Calculated properties

According to r²SCAN, Co2MnGe in Fm-3m has a bulk modulus K of 212 GPa.
At the r²SCANh level, ZnGaPS in #160 shows a clamped-ion dielectric permittivity ε(∞) of 6.93, a min. optical phonon freq. (Γ point) of 62 cm-1 and a wavenumber of the highest vibrational mode at the Brillouin zone center with TO–LO splitting of 409 cm-1.
At the r²SCAN level, cubic spinel Zn2GeO4 in Fd-3m shows a r2SCAN high-frequency relative permittivity of 4.12.
According to HSEsol, InSbTe3 in R3m has an average volume per atom of 34.2 A^3/atom.
According to r²SCAN, V3Te in #223 has an energy width of the hyperbolic regime of 0.00 eV, a chroma C* of 1, a CIE L* of 84.2, a redness (a*) of 1, a b* of 0.0 and a smallest principal plasma frequency ħω_p of 3.78 eV.
At the r²SCAN level, a (20-1)-oriented Nd3Rh7Sb4 surface in #12 shows a surface energy σ of 1.17 J/m².
At the r²SCAN level, BiRhTe in #198 shows a κL along the highest-κ direction at room temperature (r2SCAN, BTE) of 9.60 W/(m K).
When Nb2O5 (phase not stated) is measured, the band gap is 3.4 eV (approximate). According to r²SCAN, Nb2O5 in Cmmm has a calculated Eg of 1.97 eV.
At the r²SCAN level, Ag2NiO2 in C2/m shows a largest atom-resolved magnetic moment of 0.72 Bohr magnetons, a saturation magnetic polarisation Js of 0.14 T, a magnitude of the spin polarization at the Fermi level of 80 % and an energy gain of the FM state over the most stable alternative spin configuration of 5 meV per magnetic atom.
According to r²SCAN, the (20-1) surface of HfTi5N5 in C2/m has a surface energy σ of 1.71 J/m².
According to LDA, Y4NiS3 in #166 has a ΔEf of -1.72 eV per atom.
According to DD-r²SCANH with spin-orbit coupling, CaCuInTe3 in #8 has a calculated Eg of 1.49 eV.
According to Boltzmann equation in r²SCAN+U+rVV10, spinel nickel germanate has a coherence fraction κC/κL at room temperature (r2SCAN+U, BTE) of 1.00 % and an average phonon linewidth-to-frequency ratio at room temperature from the Boltzmann transport equation with r2SCAN+U of 0.90 %.
According to r²SCAN+rVV10, a (101)-oriented Sb5Se5S2 surface in #12 has a vacuum work function of 4.63 eV.
At the Boltzmann equation in PET-MAD, on a structure that the potential relaxed and DFT didn't level, Zn2VN3 in #36 (temperature: 300, grain: 20) shows a mean LTC at room temperature (phonon Boltzmann equation, machine-learned force field) of 31.69 W/(m K), a κph at room temperature along the most thermally conductive direction, from the BTE using a machine learning potential (MLP) of 32.22 W/(m K), a lattice thermal conductivity along the least conductive direction at room temperature (BTE, machine-learned potential) of 31.35 W/(m K), a lattice thermal conductivity anisotropy ratio κ_max/κ_min at room temperature (BTE, machine-learned potential) of 1.03, an isotopically pure mean κL at room temperature (MLIP, BTE) of 33.10 W/(m K) and a MLIP-predicted mean relative line width of the phonon modes at room temperature from the Peierls-Boltzmann equation of 1.08 %.
At the r²SCAN level, Na2Mn3O7 in #2 shows a modulus of elasticity in shear of 32 GPa and a Young's modulus of 84 GPa.